DFT results

AgCo$_4$Ir$_3$ (P2/m) by TM => electronic DOS in a window of about ±0.4 eV centered on the Fermi energy 1.122 states/eV per atom, degree of spin polarisation around E$_F$ -37.53 %, maximum spin magnetic moment on a single atom 1.915 μ_B
TiHf$_5$C$_6$ (P$\bar{3}$m1) by HSE => electronic DOS in a window of about ±0.4 eV centered on the Fermi energy 0.102 states/eV per atom
CuPt$_7$ (Fm$\bar{3}$m), Mg substitutional on Cu (Mg$_\text{Cu}$), 1 in 4 by MS1 => electronic DOS in a window of about ±0.4 eV centered on the Fermi energy 1.065 states/eV per atom
GeSi$_{13}$C$_2$ (Cm), neutral C antisite on the Si site (C$_\text{Si}$) (site 6 of 10), 32-atom cell by GFN1-xTB (tight binding) => electronic DOS in a window of about ±0.4 eV centered on the Fermi energy 0.167 states/eV per atom
NpH$_2$ (neptunium dihydride) (Fm$\bar{3}$m), Ta substitutional on Np (Ta$_\text{Np}$), 1 in 16 by DFT-LDA (remark: not the ground state) => electronic DOS in a window of about ±0.4 eV centered on the Fermi energy 1.577 states/eV per atom, degree of spin polarisation around E$_F$ 78.57 %, net spin magnetic moment per cell 56.12 μ_B, maximum spin magnetic moment on a single atom 2.817 μ_B
Ir$_4$LaSe$_8$ (R$\bar{3}$m), P substitutional on Se (P$_\text{Se}$) (site 1 of 2), 1 in 16 by mBEEF => electronic DOS in a window of about ±0.4 eV centered on the Fermi energy 0.324 states/eV per atom
Cr$_8$N (P4$_2$/mnm), neutral N antisite on the Cr site (N$_\text{Cr}$) (8-fold site), 36-atom cell by GGA-PBEsol (remark: doubtful: the cells may be in different spin or electronic states, so their differences needn't come from the stated change) => electronic DOS in a window of about ±0.4 eV centered on the Fermi energy 0.920 states/eV per atom
GaNb$_6$Ti (Amm2), Si substitutional on Ga (Si$_\text{Ga}$), 1 in 4 by N12 => electronic DOS in a window of about ±0.4 eV centered on the Fermi energy 1.081 states/eV per atom
NiFeHf$_6$ (C2/m) by GGA-PBEsol => electronic DOS in a window of about ±0.4 eV centered on the Fermi energy 1.032 states/eV per atom
PbSn2HgTe4 (P2/m), neutral Pb-on-Hg antisite, 32-atom cell by r²SCAN => electronic DOS in a window of about ±0.4 eV centered on the Fermi energy 0.275 states/eV per atom
Rh3Ni2 (I4/mmm) by HSE (remark: doubtful: the cells may be in different spin or electronic states, so their differences needn't come from the stated change) => electronic DOS in a window of about ±0.4 eV centered on the Fermi energy 0.947 states/eV per atom
Rh$_3$Y$_2$Ge (R$\bar{3}$m) by WC => electronic DOS in a window of about ±0.4 eV centered on the Fermi energy 0.534 states/eV per atom
Al$_6$CuLa$_2$Si$_4$ (R$\bar{3}$m), Sr substitutional on La (Sr$_\text{La}$), 1 in 8 by r²SCAN => electronic DOS in a window of about ±0.4 eV centered on the Fermi energy 0.251 states/eV per atom
InTi$_2$N (P6$_3$/mmc), Ba substitutional on Ti (Ba$_\text{Ti}$), 1 in 16 by N12 => electronic DOS in a window of about ±0.4 eV centered on the Fermi energy 0.593 states/eV per atom
GaAl$_3$Ni$_3$ (R$\bar{3}$m) by SCAN => electronic DOS in a window of about ±0.4 eV centered on the Fermi energy 0.426 states/eV per atom
TaNb14Rh (P4/mmm), neutral Rh-on-Nb antisite (site 5 of 5), 32-atom cell by r²SCAN => electronic DOS in a window of about ±0.4 eV centered on the Fermi energy 0.998 states/eV per atom